Ru(PF2)2(PF3)(ads) → Ru(PF2)2(ads) + PF3(ads) on Ru(0001) was studied in RPBE//rev-vdW-DF2 (remark: a ligand is bound by another atom than usual), where its Ea from the adsorbed reactant equals 0.44 eV.

the gas-phase dissociative electron attachment e⁻ + TiCpMe3 → TiMe3 + Cp⁻ was studied in B2GP-PLYP-D3(BJ)//ωB97X-D3(BJ) (remark: not checked against measurements), where its thermochemical threshold at 0 K equals 2.19 eV.

Within harmonic transition-state theory on r2SCAN+rVV10//rev-vdW-DF2, the reaction CHCHO* + O* → CHCO* + OH* on Rh(211) (remark: the same calculation in rev-vdW-DF2 missed its lab check on barriers; the slab's lower magnetic state isn't used) is found to have a log10 of the forward rate constant in site⁻¹ s⁻¹ at 200 °C and unit coverages of -0.9, a log10 of the forward rate constant in site⁻¹ s⁻¹ at 300 °C and unit coverages of 1.5, a log10 of the forward rate constant in site⁻¹ s⁻¹ at 400 °C and unit coverages of 3.2 and a log10 of the reverse reaction rate per site in s⁻¹ at unit coverages and 300 °C of -7.1.

the gas-phase dissociative electron attachment e⁻ + Mn(EtCp) → Mn + EtCp⁻ was studied in ωB97M-V//ωB97X-D3(BJ) (remark: not checked against measurements; unsure, as CCSD(T) disagrees), where its thermochemical threshold at 0 K equals 0.42 eV.

Within DFT-HSE06, an unsaturated bond on a Ga atom bonded to three N atoms, close to the interface of SiO2 on the polar faces of Al0.25Ga0.75N (0.6 Å into the Al0.25Ga0.75N from interface 1, the metal face, (0001), of Al0.25Ga0.75N against SiO2, total charge 0, reaction: among the atoms of Ga• + HF, a step that breaks O-H and forms O-H) (remark: one path at one site in one model; the reactants have a lower arrangement; not checked against measurements) is found to have an EFS − EIS of 0.46 eV.

Within DFT-r2SCAN, the H_i–H_i center in sinoite (disilicon dinitride oxide) (charge state 0) is found to have a Si Bader charge (one atom, 3.1 Å from the defect center) of 3.13 e, a ⟨q_Bader⟩ over 2 Si atoms at 3.2 Å from the defect centre of 3.13 e, a ⟨q_Bader⟩ over 2 N atoms at 4.6 Å from the defect centre of -2.31 e and a N Bader charge (one atom, 4.7 Å from the defect center) of -2.31 e.

The reaction C2H3O2* + H2 → AcOH + H* at a full inhibitor layer of acetic acid (bound by AcOH + OH* → C2H3O2* + H2O; 5.6 per nm²) on native copper oxide modeled as Cu2O(100) with 5.6 bridging OH nm⁻² (cell footprint 1.43 nm²) was studied in HSE06-D3(BJ)//r2SCAN+rVV10 (remark: r2SCAN+rVV10 missed its lab check on layers' densities and losses; the reference surface relaxed to a lower form), where its reaction energy from the separated reactants to the separated products equals 0.44 eV.

Within r2SCAN + spin-orbit coupling, LiRhAl2 [Fm-3m] (remark: not checked against measurements) is found to have a ρ₀ × λ, isotropic constant electron mean free path of 8.43 ×10⁻¹⁶ Ω m².

The point defect Nb_Ge in zinc-blende GeSi (chemically ordered cell, 1E20 defects/cc, each of charge +1, Nb relaxes away from the substitutional site, carrier scattering of phonons omitted) was studied in HSE06 (partly with r2SCAN force constants) + T-matrix and Boltzmann transport (remark: the same calculation in r2SCAN missed its lab check on dopants that give free carriers; from a small supercell, whose images affect the defect strongly; the real, disordered material conducts heat much less well), where its phonon thermal conductivity at room temperature with the defect's mass mismatch but unchanged force constants equals 117 W m-1 K-1 and its lattice thermal conductivity κL at room temperature including only the force-constant perturbation of the defect equals 48.8 W m-1 K-1.

the saddle point for O migration into the Al/Co-terminated (110) surface of CoAl (adsorbed oxygen at 10.3 atoms per nm² (7 per cell), only the most loosely bound atom going subsurface, between its most favorable sites on the surface and at most 2.15 Å below it) was studied in rev-vdW-DF2 (remark: magnetic, but relaxed without spin), where its O z-coordinate relative to the top atoms of the clean slab (positive towards vacuum) equals 0.45 Å, its minimum O–Co interatomic distance equals 1.78 Å, its minimum O–Al interatomic distance equals 1.79 Å, its distance from O to its nearest O neighbor in the adlayer equals 2.38 Å and its atoms-in-molecules (AIM) charge of oxygen equals -1.39 e.

electron-impact ion-pair formation from gas-phase SOBr2 giving SOBr⁺ and Br⁻ was studied in ωB97M-V//ωB97X-D3(BJ) (remark: not checked against measurements), where its thermochemical threshold at 0 K equals 7.65 eV.

the Σ5 (310)[001] symmetric tilt GB in CsCl-type NiAl with Cl on Al sites (solute coverage of 3.86 nm⁻²) was studied in DFT-r2SCAN (remark: the solute changed the boundary's structure), where its minimum Cl-Ni internuclear distance equals 2.21 Å, its minimum Cl-Al internuclear distance equals 2.58 Å, its chlorine solute charge by Bader partitioning equals -0.78 e and its solute-induced expansion normal to the boundary (relative to the clean boundary) equals 0.00 Å.

Within PBE0-D3(BJ), the gas-phase reaction Ti(SiMe3)(OMe)3 → Ti(OMe)3 + SiMe3 (remark: not checked against measurements) is found to have a BDE at 298 K of 189.2 kJ mol⁻¹ and an entropy of reaction, ΔS_rxn (T = 298 K, P = 1 bar) of 208 J/(mol K).

the gas-phase protolysis Ir(acac)(CO)2 + HCl → IrCl(CO)2 + Hacac (Hacac: acetylacetone (enol), acac: acetylacetonate) was studied in PBE0-D3(BJ)//ωB97X-D3(BJ) (remark: the same calculation in ωB97M-V missed its lab check on activation energies; the saddle lies below the separated products), where its enthalpy of activation at 298 K (singlet pathway, from separated reactants) equals 62.7 kJ mol⁻¹.

lone Zr atom on a substrate-free pristine 1T-PtS2 single layer was studied in RPBE on r2SCAN+rVV10 geometries (remark: not checked against measurements; a trap on the path costs more to leave), where its barrier to cross the sheet from its landing position equals 0.46 eV.

Within DFT-r2SCAN, tetragonal P42/nmc Hf0.5Zr0.5O2 with Ga substituting 12.5% of the cation sites and charge-compensating vacancies on 3.12% of the O sites (epitaxially strained to the (001) plane of the polar phase at -2% biaxial strain, in its own lowest-energy orientation, single Hf14Zr14Ga4O62 SQS) (remark: not checked against measurements; the tetragonal cell is distorted, and is tetragonal only on average) is found to have a minimum pseudocubic lattice parameter of 4.926 Å, an intermediate pseudocubic lattice parameter of 5.126 Å and a longest edge of the pseudocubic cell of 5.166 Å.

Within DFT-PBEsol, the band of the rock of CH3 bonded to Si (mixed with the antisymmetric Si-C stretch of CH3 bonded to Si; the 3rd highest in wavenumber of 3 such; 2 modes per cell) at the reacting site after the step O-H* + SiMe3(NMe2) → O-SiMe3* + HNMe2 on hydroxylated monoclinic HfO2(001), with 7.6 bridging OH per nm² (1.1 nm² cell) (remark: such values missed their lab check in r2SCAN+rVV10; the product may have lower forms) is found to have a harmonic vibrational frequency (intensity-weighted average) of 650 cm^-1.

the reaction CF* → C* + F* on Cu(111) was studied in rev-vdW-DF2 (remark: not checked against measurements), where its reaction energy at infinite separation of the adsorbed species equals 0.65 eV.

Within DFT-r2SCAN, a Si dangling bond (backed by three Si) near the interface of SiO2 on Si0.75Ge0.25(001) strained to Si (0.8 Å into the Si0.75Ge0.25 from interface 2, total charge 0, reaction: Si• + H2 → Si-H + H) (remark: one path at one site in one model; the released atom ends up bonded, not free; an end point may not be fully relaxed; the path dips below its end; the same calculation in HSE06 missed its lab check) is found to have a reverse reaction barrier of 0.87 eV and an EFS − EIS of 0.21 eV.

Within DFT (LDA), anatase TiO2 with 1 Ca for Ti and 1 O vacancy in 8 formula units (lowest arrangement found, stress-free, space group Cm, the ideal anatase cell's axes a ≤ b, single domain at 0 K and fixed strain) (remark: the same calculation in r2SCAN+rVV10 missed its lab check; the anatase cell is probably only metastable; the cell is polar, so this may be a frozen ferroelectric's response) is found to have a lowest eigenvalue of ε(0) of 20.1, a principal static dielectric constant ε2 (ε1 ≤ ε2 ≤ ε3) of 32.5 and a maximum static dielectric eigenvalue ε_max of 39.7.

Within ωB97M-V//ωB97X-D3(BJ), the gas-phase dissociation AlF3(NCMe)⁺ → AlF3⁺ + MeCN (NCMe: acetonitrile) (remark: not checked against measurements; unsure, as CCSD(T) disagrees) is found to have a dissociation energy (T = 0 K) of 3.49 eV.

Within rev-vdW-DF2, HN(CH3)2(ads) → CH3NHCH2(ads) + H(ads) on Ni-terminated δ-Ni2Si(100) (axes b < a < c) (remark: this method missed its lab check) is found to have an Ea from the adsorbed reactant of 1.01 eV and a transition-state energy relative to the gas-phase reactant of -0.51 eV.

Within DFT (LDA), wurtzite-type GaN with ytterbium substituted on 8.33% of the cation sites (fully relaxed Ga44Yb4N48 supercell, one special quasi-random structure) (remark: not checked against measurements) is found to have a longitudinal acoustic velocity along c (open circuit) of 7.26 km/s.

the gas-phase electron-impact dissociative ionization ZrCl(OH) + e⁻ → OH⁺ + ZrCl + 2e⁻ was studied in ωB97M-V//ωB97X-D3(BJ) (remark: not checked against measurements; a ground state's spin is unsure), where its thermochemical threshold at 0 K equals 18.64 eV.

Within PBE0-D3(BJ), gaseous [LuEt3]2 is found to have a shortest Lu–C bond distance between the central atom and a ligand of 2.293 Å, a longest Lu–C coordination distance at the Lu center of 2.482 Å, an IAO net atomic charge on the central lutetium atom of 1.13 e, a Bader charge of the central Lu atom of 1.95 e and an intramolecular distance between the two central atoms of 3.234 Å.

a stack of monoclinic HfO2(010) between W(110) electrodes with 5.6 more O per nm² (interface number 2) was studied in DFT-HSE06 (remark: one small model of the interface; this method failed its lab check), where its barrier for electron emission from the metal Fermi level to the oxide conduction band edge equals 1.95 eV.

Within r2SCAN + spin-orbit coupling + Boltzmann transport with a constant mean free path, ullmannite-type PdSbS (at the r2SCAN equilibrium geometry) (remark: the same calculation in r2SCAN missed its lab check; the mean Hall coefficient's sign depends on the scattering that is assumed) is found to have an ordinary Hall coefficient R0 in the weak-field limit at 295 K (negative for electron-like carriers) of 7.62 ×10⁻¹⁰ m³/C.

Within r2SCAN+rVV10, the reaction Si-O + H2 → Si-H + H-O of one molecule with one Si-O bond in organosilicate glass (SiCOH) with CH3/Si = 2/3 (Si27C18O45H54 model) (in the reaction product, for a 1.64 Å bond chosen as representative, where the Si under attack was bound to 3 O and 1 C and the departing O to 2 Si at 134° to the bond) (remark: the glass is a bond-switching model) is found to have a q_Bader(attacked Si) of 3.01 e, a partial charge (Bader) on the leaving O of -1.45 e, an AIM charge on the attacking hydrogen atom from the reactant molecule of -0.68 e and a transferred-H Bader charge of 0.63 e.

Within r2SCAN ΔSCF on r2SCAN+rVV10 geometries, a Mo atom (bonded to 6 F, and to N of the surface) of intact adsorbed MoF6 on bare TiN(100) (coverage 0.86 per nm²) (remark: its lab check passed, but had no case like this; its calibration, in a metal, may not carry over; less sure for a transition metal in a compound) is found to have a Mo 3d5/2 core-level binding energy relative to EF (calibrated against one experimental peak) of 230.12 eV.

Within transition-state theory on rev-vdW-DF2//r2SCAN+rVV10, the reaction SiH3(NiPr2) → SiH2(NiPr2)* + H* (SiH3(NiPr2) = (diisopropylamino)silane) at a full inhibitor layer of butanethiol (bound by BuSH → C4H9* + S* + ½ H2; 2.7 per nm²), less one molecule per cell, on clean W(110) (1.48 nm² supercell, gas pressure 10 Pa) (remark: not checked against measurements; from a constrained structure, not a true saddle; with estimated vibrations) is found to have a log10 of the forward rate constant from the adsorbed state (s⁻¹) at 250 °C of 12.0.

an isolated pair of neutral Ba atoms (lowest electronic state found, spin-unrestricted) was studied in scalar-relativistic r2SCAN, where its ⟨S²⟩ value at R = 1.4 Å equals 12.01, its ⟨S²⟩ value at R = 1.5 Å equals 12.01, its ⟨S²⟩ value at R = 1.6 Å equals 1.00, its ⟨S²⟩ value at R = 1.8 Å equals 2.31, its ⟨S²⟩ value at R = 2 Å equals 2.01 and its ⟨S²⟩ value at R = 2.2 Å equals 2.01.

the gas-phase dissociative ionization e⁻ + HfHCl → HfCl + H⁺ + 2 e⁻ was studied in B2GP-PLYP-D3(BJ)//ωB97X-D3(BJ) (remark: not checked against measurements; spin-contaminated), where its thermochemical threshold at 0 K equals 16.35 eV.